Calculated properties

Task: estimate the RPBE//r2SCAN+rVV10 result for the reaction Hf(NMe2)4 → Hf(NMe2)3* + NMe2* (dissociative adsorption) on adsorbate-free Ge(100) reconstructed p(2×2) with buckled dimers (1.28 nm² cell) (remark: not checked against measurements).
Answer: E<sub>ads</sub> of the unreacted molecule (negative = bound) -0.02 eV and overall reaction energy, from the separated reactants to the product 0.37 eV

Task: estimate the harmonic transition-state theory on rev-vdW-DF2 result for the decomposition AlH<sub>3</sub>Cl* → AlH<sub>3</sub>* + Cl* over Al-terminated γ-TiAl(110) (remark: this method missed its lab check on barriers; the saddle has no imaginary mode on a rigid slab).
Answer: log10 of the reverse reaction rate per site in s⁻¹ at unit coverages and 300 °C 10.1

Task: estimate the harmonic transition-state theory on r2SCAN+rVV10//rev-vdW-DF2 result for the reaction Ru(cymene)* → Ru(cyclo[C(C(CH3)2)CHCHC(CH3)CHCH])* + H* on Ru(0001) (cymene: p-cymene) (remark: the same calculation in rev-vdW-DF2 missed its lab check on barriers).
Answer: log10(k<sub>f</sub>/s⁻¹) at 200 °C 5.1, log10(k<sub>f</sub>/s⁻¹) at 300 °C 6.5, log10(k<sub>f</sub>/s⁻¹) at 400 °C 7.6 and log10 of the reverse reaction rate per site in s⁻¹ at unit coverages and 300 °C -0.5

Task: estimate the ωB97M-V//ωB97X-D3(BJ) result for the gas-phase dissociative electron attachment e⁻ + 4-CF3C6H4NH2 → C7H6F2N (SMILES Nc1ccc([C](F)F)cc1) + F⁻ (parent molecule: 4-(trifluoromethyl)aniline) (remark: not checked against measurements).
Answer: thermodynamic threshold energy at 0 K 1.82 eV

Q: What does ωB97M-V/SMD//B3LYP-D4 give for the intermediate in the aqueous cleavage of the Si-C bond of Si(OH)3-CH2SiH3 (a cluster model of SiC or SiCO) by HF (1 further explicit water, etchant at 1 mol/L, dissociative path; at this point: with the bond broken and nothing in its place)?
A: The intrinsic atomic orbital partial charge on the central silicon atom is 1.89 e and the IAO partial charge of the leaving carbon atom is -0.89 e.

Q: What does RPBE//r2SCAN+rVV10 give for the etch step (*O)SiF3 + HF(g) + H2O(g) → *OH + H2O(g) + SiF4(g) (HF breaking the last Si-O back bond, with H2O as the proton's relay; once the site has reacted with 2 HF) on amorphous SiO<sub>2</sub> surface with an OH density of 4.1 nm⁻² (at a site where one Si atom starts bonded to F at 1.57, F at 1.57, F at 1.57, O at 1.59 Å, 1.45 nm² cell) (remark: not checked against measurements; one patch of a glass that a learned potential made; one site of one small amorphous model; the surface is metastable, as it has a lower form)?
A: The co-adsorption energy of both molecules before reaction (negative if bound) is -0.87 eV, the reaction energy at infinite separation of both reactants and products is -0.37 eV, the overall reaction energy at the most favorable site found, separated reactants to separated products is -0.26 eV, the reaction energy from the separated reactants to the adsorbed products, before desorption is -0.54 eV and the energy change on desorption of both gaseous products is 0.17 eV.

Task: estimate the scalar-relativistic CCSD(T) result for an isolated system of one neutral silicon atom and one neutral xenon atom (lowest electronic state found, relative to the separate atoms) (remark: not checked against measurements).
Answer: potential energy of interaction with the atoms 2.8 Å apart 0.063 eV

Q: What does rev-vdW-DF2 give for (3-aminopropyl)triethoxysilane adsorbed on bare Mo(110) (coverage 0.65 per nm², intact) (remark: the same calculation in r2SCAN+rVV10 missed its lab check)?
A: The E<sub>ads</sub> (negative for stable adsorption) is -2.43 eV.

Task: estimate the ωB97M-V//r2SCAN+rVV10 result for the reaction O-H* + Hf(OtBu)4 → O-Hf(OtBu)3* + tBuOH (Hf(OtBu)4 = tetrakis(tert-butoxo)hafnium) at a full inhibitor layer of acetylacetone (enol) (bound by Hacac + OH* → C5H7O2* + H2O; 3.3 per nm²), less one molecule per cell, on amorphous HfO<sub>2</sub> surface with an OH density of 6.7 nm⁻² (1.19 nm² cell) (remark: not checked against measurements; a surface atom is drawn up, over an unknown barrier; an unconfirmed saddle; one patch of a glass that a learned potential made).
Answer: transition-state energy referenced to the reactants at infinite separation 0.99 eV and inhibitor-induced shift in transition-state energy (inhibited minus uninhibited surface, each at its best site) 3.12 eV

Q: What does r2SCAN+rVV10 give for MoF6 adsorbed on β-Si<sub>3</sub>N<sub>4</sub>(0001) with 6.0 × 10¹⁴ cm⁻² OH and 6.0 × 10¹⁴ cm⁻² NH (1.50 nm² cell) (remark: includes a surface proton's move; the slab has a lower form)?
A: The closest Mo···O contact, Mo of the molecule to O of the surface is 1.89 angstrom, the closest F···H contact, F of the molecule to H of the surface is 1.79 angstrom, the largest relative Mo–F bond length change (elongation) in the adsorbed molecule is 11 % and the Q<sub>Bader</sub>(adsorbate) is -0.47 e.

Task: estimate the optB88-vdW//rev-vdW-DF2 result for a C5H4C2H5 adsorbate layer on the iridium (111) surface (1.03 nm² cell) (remark: not checked against measurements).
Answer: mean formation energy per adsorbate at 1.0 per nm², against CH<sub>4</sub>(g) and H<sub>2</sub>(g) 4.76 eV, mean formation energy per adsorbate at 1.9 per nm², against CH<sub>4</sub>(g) and H<sub>2</sub>(g) 4.91 eV and mean formation energy per adsorbate at 2.9 per nm², against CH<sub>4</sub>(g) and H<sub>2</sub>(g) 5.21 eV

Task: estimate the HSE06-D3//r2SCAN+rVV10 result for atomic F on the hydroxylated (001) face of monoclinic ZrO<sub>2</sub>, 7.5 bridging OH per nm² (coverage 0.93 per nm²) (remark: not checked against measurements; a bond of the surface opens).
Answer: E<sub>ads</sub> (negative for stable adsorption) -2.28 eV and ΔE<sub>ads</sub> relative to ½ F<sub>2</sub>(g) -1.51 eV

Task: estimate the transition-state theory on rev-vdW-DF2//r2SCAN+rVV10 result for tetrakis(tert-butoxo)hafnium adsorbed on a full inhibitor layer of 3-hexyne (bound by hexyne → C6H9* + ½ H2; 2.7 per nm²), less one molecule per cell, on bare Cu(111) (1.48 nm² cell, gas at 10 Pa) (remark: not checked against measurements; with estimated vibrations).
Answer: common logarithm of the fraction of sites occupied by the intact molecule at equilibrium at 250 °C, disregarding reactions -9.5

Q: What does rev-vdW-DF2 give for an adlayer of atomic Ti on Al-terminated Al3Ti(110) (1.4 nm² cell) (remark: not checked against measurements; lies above a mixture of thinner and denser layers in rev-vdW-DF2)?
A: The integral formation energy per adsorbate at 5.7 nm⁻², Ti(s) reference is 0.50 eV and the integral formation energy per adsorbate at 8.6 nm⁻², Ti(s) reference is 0.35 eV.

Q: What does r2SCAN on HSE06 geometries give for the antimony–vacancy pair (E center) (V<sub>Si</sub>–Sb<sub>Si</sub>) in diamond cubic elemental silicon in No. 227 (charge 0, spin 1/2, about Cs symmetry, nucleus: Sb with 3 Si at 2.57 to 2.59 Å, part of the defect, 3.58 Å from the atom with the most spin) (remark: the ground state is unsure)?
A: The ¹²¹Sb quadrupolar coupling constant C<sub>Q</sub> is 188 MHz and the Voronoi spin population of the atom is 0.018 electrons.

Q: What does LAK on r2SCAN geometries give for an In atom (bonded to 6 O at 2.12 to 2.32 Å) in amorphous InGaZnO4 (cooled at 270 K/ps) (defect-free, quenched sample 8) (remark: such values missed their lab check, which had only other elements; a learned potential made the glass; the sign means little, as η is near 1)?
A: The ¹¹⁵In quadrupolar coupling constant C_Q is -86 MHz.

Q: What does rev-vdW-DF2 give for CuCp adsorbed on Al-terminated θ-CuAl2(001) (remark: this method missed its lab check)?
A: The E<sub>f</sub> [reference phases: Cu(s), CH<sub>4</sub>(g), H<sub>2</sub>(g)] is 5.32 eV.

Q: What does HSE06 give for N on O's site in a stack of amorphous HfO2 and amorphous SiO2 between TiN(001) electrodes with 1.7 more O per nm² (2.0 Å from the electrode's outer plane at interface 1 (with the amorphous HfO2), at a site bonded to 2 Hf + 1 Ti, 8.6×10¹³ per cm²) (remark: one site in one model; only its sign was checked against measurements)?
A: The Δφ<sub>bn</sub> (positive if EWF rises) is 0.05 eV.

Q: What does B2GP-PLYP-D3(BJ)//ωB97X-D3(BJ) give for gaseous Co(OMe) (name: methoxocobalt) (remark: not checked against measurements)?
A: The negative-ion vertical detachment energy is 1.40 eV.

Task: estimate the r2SCAN on r2SCAN+rVV10 geometries result for a C atom (in C4F2; bonded to F and 2 C) of reacted hexafluorobutadiene (split into C4F2 (on N and Ta) and 4 × F (on Ta)) on clean, distorted cubic TaN(100) surface (coverage 0.65 per nm²) (remark: the thin slab distorts; the surface is metastable, as it has a lower form; other products may be lower).
Answer: ground-state q<sub>Bader</sub>(C) 0.53 e, Bader charge of C with the core hole (hole charge included) -0.51 e and number of electrons gained by the adsorbate on core-hole formation from Bader analysis, which overestimates the charge transfer 1.00

Q: What does r2SCAN+rVV10 give for WF<sub>6</sub>(ads) on freestanding ML-WS<sub>2</sub> (coverage 0.72 per nm², intact)?
A: The Bader charge on the adsorbate (net, positive for electron loss) is -0.04 e and the vacuum level shift upon adsorption is 0.00 eV.

Task: estimate the r2SCAN result for an In atom (bonded to 6 O; 3.78 Å from the defect) (the lower in coupling of 2 such) at an O vacancy holding two H (charge +2; as one H on metal and a hydroxyl; the missing O was bonded to 2 In, 1 Ga and 1 Zn; nearest metals In at 1.6 Å, Ga at 2.4 Å, In at 2.5 Å, Zn at 2.8 Å and In at 3.7 Å) in a-In–Ga–Zn–O with cation ratio In:Ga:Zn = 4:1:1 (remark: such values missed their lab check, which had only other elements; a learned potential made the glass).
Answer: ¹¹⁵In quadrupolar coupling constant C_Q -128 MHz and quadrupolar asymmetry 0.81

Q: What does r2SCAN ΔSCF on r2SCAN+rVV10 geometries give for a C atom (bonded to 2 H, C and Al, and to Ti of the surface) of intact adsorbed AlEt3 on clean (100) surface of TiN (coverage 0.86 per nm²) (remark: not checked against measurements)?
A: The initial-state part of the C 1s shift (relative to C bonded to 2 H, C and Al in gaseous AlEt3, after adding the adsorbate-free surface's work function) is 0.14 eV.

Q: What does DD-RSH-CAM give for copper at the tantalum position (Cu<sub>Ta</sub>) in B-tantalum(V) oxide (remark: less sure for a partly filled d or f shell; a charge may not be stable; the carriers may be the host's own; this method missed its lab check)?
A: The (4+/3+) charge transition level above the VBM is 1.17 eV and the (4+/3+) charge transition level below the CBM is 4.49 eV.